Computed values

formula, system, method, remark, result
"freestanding (111)-oriented film of cubic HfO2 (P-43m, 3 cation layers thick)", "bare surfaces, constrained to its original symmetry", r2SCAN+rVV10, not checked against measurements; keeps its phase only while its symmetry is held, average bond length in cation layer 1 from the surface with the higher vacuum level 2.171 Å; average bond length in cation layer 2 from the surface with the higher vacuum level 2.163 Å; average bond length in cation layer 3 from the surface with the higher vacuum level 2.172 Å
"m-Hf0.5Zr0.5O2 (-111) slab in vacuum (P21/c, 2 cation layers)", "Hf/Zr in alternate layers, double-sided adsorption, 4 H2O per side, cell area 44 Å²", r2SCAN+rVV10, not checked against measurements, "mean cation–anion bond length in cation layer 1 (numbered from the surface, average of the two faces) 2.141 Å"
a free-standing (100) film of 5 cation layers cut from tetragonal (P42/nmc) ZrO2, "indexed on a 3.6 × 3.6 × 5.2 Å cell, bare", r2SCAN+rVV10, not checked against measurements, "mean cation–anion bond length in cation layer 1 (numbered from the surface, average of the two faces) 2.124 Å; mean cation–anion bond length in cation layer 2 (numbered from the surface, average of the two faces) 2.176 Å; mean cation–anion bond length in cation layer 3 (numbered from the surface, average of the two faces) 2.126 Å"